DFT results

formula & space group & case & theory & result \\
\hline
orthorhombic KP$_{3}$O$_{8}$ & Pnma & - & r2SCAN & computed E$_{gap}$ 6.0 eV \\
tetragonal Pb$_{6}$(BAs$_{4}$O$_{16}$)(AsO$_{4}$) & P-4 & - & DD-RSH-CAM with spin-orbit coupling & computed minimum direct energy gap less the fundamental gap with the dielectric-dependent range-separated hybrid DD-RSH-CAM 0.10 eV \\
Ag2SiP2 & I-42d & - & HSE06 & p-type Fermi surface complexity factor calculated with the HSE06 hybrid functional 1.0; HSE06 hole effective mass along the lightest direction 0.17 m0; HSE06 hole effective mass along the heaviest direction 0.39 m0; smallest HSE06 direct gap between the top two valence bands near the band edge 0.94 eV; assured hole complexity factor calculated with the HSE06 hybrid functional 1.0; assured hole density-of-states effective mass (HSE06) 0.28 m0 \\
monoclinic CuZnGaSe$_{3}$ & Cm & - & r2SCAN+rVV10 & shear modulus 30 GPa; Young's modulus of elasticity 80 GPa \\
monoclinic Ag$_{5}$Hg$_{4}$P$_{8}$Cl$_{5}$ & C2/m & - & r2SCAN & shear modulus 21 GPa; Young's modulus of elasticity 57 GPa \\
triclinic Ag$_{2}$Te$_{4}$O$_{11}$ & P-1 & - & HSE06 & high-frequency dielectric constant ε$_{∞}$ 4.67; lowest optical phonon frequency ω$_{opt}$(Γ) 39 cm-1; maximum zone-center phonon frequency with LO-TO splitting 821 cm-1 \\
Sc6CoTe2 & P-62m & - & r2SCAN (on a learned potential's structures, which DFT didn't relax again where its forces were small, with any size correction from that potential's own relaxations) & E$_{m}$ (H_i, 3D) 1.367 eV \\
Ti2Ni2Ga & P42/mnm & (212) surface, no spin & r2SCAN & surface energy σ 2.0 J/m^2 \\
trigonal Mg$_{2}$CdO$_{3}$ & P-3m1 & - & PBE0 & E$_{g}$ (PBE0) 4.36 eV \\
hexagonal GdHCl$_{2}$ & P6$_{3}$/mmc & - & r2SCAN+rVV10 & net magnetization 0.0 μB/atom \\
Ca3MgSe4 & Cmmm & - & the study of doping limits (r2SCAN+rVV10, against HSE06's band edges) & p-type dopability limit above the valence band edge -0.30 eV; n-type doping limit (E$_{CBM}$ − E$_{F}$) 0.16 eV \\
tetragonal Hf$_{3}$ZrO$_{8}$ & I-42m & - & HSEsol & computed smallest direct gap 6.05 eV; volumetric mass density 9.67 g/cm^3; energy relative to competing phases 37 meV atom⁻¹ \\